Calculated properties

HSE06 on r2SCAN geometries run on amorphous InGaZnO4 of low density (5.24 g/cm³), O atom (bonded to 2 In and 2 Zn at 1.91 to 2.22 Å), defect-free, quenched sample 4 (remark: such values missed their lab check; a learned potential made the glass) finished: NQCC C_Q for ¹⁷O = 2.93 MHz
r²SCAN run on amorphous In-Ga-Zn-O (In:Ga:Zn = 1:1:2), O atom (bonded to 2 In and 2 Zn; 3.03 Å from the defect) at an O vacancy holding one H (charge -1; as H on metal; the missing O was bonded to 1 In, 1 Ga and 2 Zn; nearest metals Zn at 2.1 Å, In at 2.3 Å, Zn at 2.3 Å, Ga at 2.5 Å and Ga at 3.4 Å) (remark: such values missed their lab check; a learned potential made the glass; metals trap two of the electrons, and in HSE06 such forms are almost never as stable as charge +1; includes a lasting rearrangement of the glass) finished: NQCC C_Q for ¹⁷O = 1.87 MHz, asymmetry parameter η of the electric field gradient tensor = 0.27
HSE06 on r2SCAN geometries run on amorphous indium gallium oxide with an atomic In:Ga ratio of 1:2, O atom (bonded to 1 In and 2 Ga; 3.16 Å from the defect) at an O vacancy holding one H (charge +1; as H on metal; the missing O was bonded to 1 In and 3 Ga; nearest metals Ga at 2.1 Å, Ga at 2.1 Å, In at 2.2 Å, Ga at 2.4 Å and Ga at 3.2 Å) (remark: such values missed their lab check; a learned potential made the glass) finished: NQCC C_Q for ¹⁷O = 5.20 MHz
r²SCAN run on amorphous In-Zn oxide (In:Zn = 1:5), O atom (bonded to 4 Zn; 3.51 Å from the defect) at an O vacancy (charge 0; the missing O was bonded to 4 Zn; nearest metals Zn at 1.7 Å, Zn at 1.9 Å, Zn at 2.1 Å, Zn at 2.8 Å and Zn at 2.9 Å) (remark: such values missed their lab check; a learned potential made the glass; it may ionize in a larger cell; the sign means little, as η is near 1) finished: NQCC C_Q for ¹⁷O = 2.23 MHz, asymmetry parameter η of the electric field gradient tensor = 0.96